PBEsol run on Zn₂In in #59 finished: density of states N(E) averaged over approximately EF ± 0.2 eV = 0.353 states/eV per atom, Drude plasma energy ħω_p averaged over directions = 9.514 eV, (ρλ)_avg over directions = 7.541 10⁻¹⁶ Ω m²
MS0 run on SnGe in #187, -0.75% [0001] uniaxial strain finished: density of states N(E) averaged over approximately EF ± 0.2 eV = 0.033 states/eV per atom
optB86b-vdW run on Ti2CSn in R-3m finished: density of states N(E) averaged over approximately EF ± 0.2 eV = 0.609 states/eV per atom, ⟨vF⟩ = 3.796 10⁵ m/s
rVV10 run on HfTi₂Se₆ in #148 finished: density of states N(E) averaged over approximately EF ± 0.2 eV = 0.257 states/eV per atom, Voigt–Reuss–Hill shear modulus = 22.65 GPa, E_Hill = 56.45 GPa, elastic stiffness coefficient c11 = 108.3 GPa, elastic stiffness coefficient c12 = 26.07 GPa, elastic stiffness coefficient c13 = 15.02 GPa
r2SCAN run on Hf2ZrS4Te2 in P3m1 finished: density of states N(E) averaged over approximately EF ± 0.2 eV = 0.180 states/eV per atom
TM run on iron digermanide in #140 finished: density of states N(E) averaged over approximately EF ± 0.2 eV = 0.410 states/eV per atom, DOS spin polarization near EF = -1.89 %, highest spin moment of any atom = 1.471 Bohr magnetons; vs expt.: ordered moment = 1 μB (for Fe, 4.2 K, approximate)
BEEF-vdW run on Hf₂TaC₃ in #139 finished: density of states N(E) averaged over approximately EF ± 0.2 eV = 0.214 states/eV per atom
optB88-vdW run on Hf₂NbTe₂ in #139 finished: density of states N(E) averaged over approximately EF ± 0.2 eV = 0.521 states/eV per atom
LDA run on Ni₂CuIn in #123 finished: density of states N(E) averaged over approximately EF ± 0.2 eV = 0.319 states/eV per atom, structural energy difference relative to the I4/mmm form = 11.02 meV atom⁻¹
HSE06 run on CaRhAl4Si2 in P4/mmm, on the lattice of SrRhAl4Si2 finished: density of states N(E) averaged over approximately EF ± 0.2 eV = 0.174 states/eV per atom
HSE06 run on Hf4N in Cmmm, on the lattice of Ti4N finished: density of states N(E) averaged over approximately EF ± 0.2 eV = 0.297 states/eV per atom
HSE12s run on Ti₂NiAg in #123 finished: density of states N(E) averaged over approximately EF ± 0.2 eV = 1.077 states/eV per atom, ⟨vF⟩ = 3.195 10⁵ m/s
EV93 run on Ca₄Au₂SbP in #10, with the lattice vectors of Ca₄Au₂AsP finished: density of states N(E) averaged over approximately EF ± 0.2 eV = 0.178 states/eV per atom
r2SCAN run on Nb₂TiAu₂ in #139, with the lattice vectors of Nb₂VAu₂ finished: density of states N(E) averaged over approximately EF ± 0.2 eV = 0.845 states/eV per atom, Drude plasma energy ħω_p averaged over directions = 4.397 eV, unscreened plasma energy in the basal plane = 4.904 eV, ωp ∥ c = 3.146 eV, (ρλ)_avg over directions = 10.39 10⁻¹⁶ Ω m², basal-plane ρλ = 8.421 10⁻¹⁶ Ω m²
HISS+SOC run on CaMgZnAl in #216, pressurized to 1.5 GPa finished: density of states N(E) averaged over approximately EF ± 0.2 eV = 0.257 states/eV per atom, ⟨vF⟩ = 10.89 10⁵ m/s
MS-B86bl run on ScSb₂ in #140 finished: density of states N(E) averaged over approximately EF ± 0.2 eV = 0.657 states/eV per atom
r²SCAN+SOC run on Cd2GeSiAs4 in I-42m finished: density of states N(E) averaged over approximately EF ± 0.2 eV = 0.119 states/eV per atom
HSE06 run on Mg₂PdAg in #225 finished: density of states N(E) averaged over approximately EF ± 0.2 eV = 0.294 states/eV per atom, ⟨vF⟩ = 12.44 10⁵ m/s
r2SCAN run on Ni₄Ga₃Ge in #123 finished: density of states N(E) averaged over approximately EF ± 0.2 eV = 0.388 states/eV per atom, Voigt–Reuss–Hill shear modulus = 39.41 GPa, E_Hill = 109.7 GPa, elastic stiffness coefficient c11 = 201.7 GPa, elastic stiffness coefficient c12 = 150.7 GPa, elastic stiffness coefficient c13 = 153.3 GPa
WC run on Sc₂NiZn in #38 finished: density of states N(E) averaged over approximately EF ± 0.2 eV = 0.876 states/eV per atom, ⟨vF⟩ = 2.454 10⁵ m/s
PBEsol run on Mn3Si4 in I4/mmm finished: density of states N(E) averaged over approximately EF ± 0.2 eV = 0.625 states/eV per atom, Voigt–Reuss–Hill shear modulus = 109.0 GPa, E_Hill = 282.5 GPa, elastic stiffness coefficient c11 = 376.7 GPa, elastic stiffness coefficient c12 = 171.7 GPa, elastic stiffness coefficient c13 = 139.7 GPa
vdW-DF2 run on Hf₄ZnN₂S in #187 finished: density of states N(E) averaged over approximately EF ± 0.2 eV = 0.293 states/eV per atom
HSE06 run on NbInO₂ in #166 finished: density of states N(E) averaged over approximately EF ± 0.2 eV = 0.363 states/eV per atom, ⟨vF⟩ = 5.865 10⁵ m/s
r2SCAN run on orthorhombic nickel germanide, under biaxial strain of -2% in the (001) plane finished: density of states N(E) averaged over approximately EF ± 0.2 eV = 0.334 states/eV per atom, mean in-plane normal stress in the tension-positive convention = -4.861 GPa